Calculated properties

compound  symmetry  theory  volume per atom [Å³ per atom]
Fr3PaF8  I4/mmm  r2SCAN  24
RhCr  #12  r2SCAN  14
Am2Ge  P-62m  r2SCAN  27
MnLi₃F₅  #2  r2SCAN+U  10
BaZnSbH  P3m1  r2SCAN  24
Au₄Ba₃  #148  r2SCAN  31
PdRhCa₂  #123  r2SCAN  20
BaGa2Te2Se2  Cccm  r2SCAN+rVV10  32
Fe₂Ce₂O₅S₂  #139  r2SCAN  15
PtTe₅  #65  r2SCAN+rVV10  30
Sc2Ta3Ge4  P21/c  r2SCAN  17
Sn₂CuRh₂  #51  r2SCAN  17